1. α-quartz SiO2(0001) with a geminal silanol density of 9.7 nm⁻², Cl atom (bonded to Ta; Cl-Ta 2.31 Å; one of 4 alike) of intact adsorbed TaCl5, adsorbed at an areal density of 0.70/nm²: HSE06 ΔSCF on r2SCAN+rVV10 geometries (remark: its lab check passed, but had no case like this) Cl 2p3/2 XPS binding energy referred to the vacuum level of the surface before adsorption and calibrated to a single measured peak 204.79 eV
2. clean Ru(0001), Cl atom (in Cl3Mo; bonded to Mo, and to 2 Ru of the surface) of the adsorbed product of the step MoCl4* → MoCl3* + Cl* (earlier: MoCl5 dissociates at its bond to Cl), adsorbed at an areal density of 0.99/nm²: r2SCAN ΔSCF on r2SCAN+rVV10 geometries (remark: its lab check passed, but had no case like this; the product may have lower forms) Cl 2p3/2 binding energy (referenced to the Fermi level, calibrated to one measured line) 198.71 eV